Calculated properties

BN, N primary knock-on atom (PKA), h-BN structure, bonded to 3 B, 192-atom cell, 0 K, r2SCAN+rVV10 lattice parameters, PKA direction [0.76 -1 0.24 -0.22] in four-index notation, 24° off-bond, 0.6 Å impact parameter on the B atom 1.3 Å ahead, individual trajectory, recoil energy 32.6 eV by r2SCAN (remark: not checked against measurements) → potential energy over the perfect crystal's (at the trajectory's highest frame) 22.77 eV